First-principles data

Cu [Fm$\bar{3}$m, #225], cleavage along a (100) plane doped with Sb at Cu sites, 1 Sb per 4 primitive in-plane unit cells (planar density 3.92 × 10¹⁴ cm⁻²), electrically neutral cell, fracture plane between layers initially 1.79 Å apart by PBEsol on rescaled r²SCAN geometries (remark: not checked against measurements) => change in the work of rigid separation from the pure host value, per antimony atom -1.34 eV, σ$_{max}$ of the rigid traction–separation curve (estimated at the r²SCAN peak position) 19.7 GPa, relative change in cohesive strength vs. the pure crystal (estimated at the r2SCAN peak-stress separation) -21.0 %
acid hydrolysis of the B-O bond in B(OH)F-OSi(OH)$_3$ (a borosilicate glass cluster model) with H$_3$O⁺ in aqueous solution, 3 additional explicit water molecules, 1 M etchant, associative mechanism by LC-ωPBE-D3(BJ)/SMD//B3LYP-D4 (remark: this method missed its lab check; probably too high, as the hydronium must stay beside the bond) => ΔG of the reactant complex vs. separated reactants (25 °C) 29.3 kJ/mol, first transition-state free energy referenced to the reactants at infinite separation (boron–oxygen bond formation, 25 °C) 50.5 kJ/mol, free-energy difference at 25 °C (first intermediate, an adduct, minus separated reactants) 30.0 kJ/mol, free energy of the second transition state (2 hydrogen transfers) with respect to the isolated reactants at 25 °C 49.0 kJ/mol, free energy of intermediate 2 (an adduct) with respect to the isolated reactants at 25 °C 45.5 kJ/mol, Gibbs free energy of TS3 (B-O bond cleavage) relative to the separated reactants at 25 °C 61.0 kJ/mol
O3 adsorbed on α-cristobalite SiO2(101) with 4.9 F per nm², coverage 0.61 per nm², intact by r²SCAN+rVV10 => closest-contact distance between adsorbate O and surface O atoms not bonded to each other 2.85 Å, largest O-O bond length change upon adsorption 0.005 Å
low-density amorphous InGaZnO$_4$ (5.53 g/cm³), Zn atom (bonded to 4 O at 1.97 to 2.05 Å), defect-free, melt-quenched sample 5 by HSE06 on r²SCAN geometries (remark: such values missed their lab check; a learned potential made the glass) => ⁶⁷Zn quadrupole coupling constant (C_Q) -17.9 MHz